Simulation summary

Task: estimate the HSE06-D3(BJ)//r2SCAN+rVV10 with a ωB97M-V cluster correction result for the etch step (*O)2Si(OH)2 + H2O(g) → (*O)Si(OH)3 + *OH (H2O breaking the Si-O back bond, with a neighbouring group of the surface as the proton's relay) on α-quartz SiO2(0001) with 9.7 geminal silanols per nm² (1.44 nm² cell) (remark: r2SCAN+rVV10 missed its lab check on barriers; a higher saddle may lie on the way).
Answer: activation barrier relative to the adsorbed reactants 2.13 eV, TS energy relative to isolated reactants 1.64 eV and E$_{a}$ (reverse) 0.71 eV

Q: What does HSE06-D3(BJ)//r2SCAN+rVV10 with a ωB97M-V cluster correction give for the reaction Cl* + H* → HCl(g) (recombinative desorption) at two neighbouring rebonded atoms at a step's foot (Si-Cl and Si-H) on otherwise chlorine-terminated Si(001) 2x1 surface with rebonded SB-type steps (4.73 nm² supercell) (remark: r2SCAN+rVV10 missed its lab check on barriers; the saddle may be that of another motion)?
A: The activation energy barrier (E$_{a}$) is 2.97 eV and the barrier for the back reaction of the adsorbed products is 0.05 eV.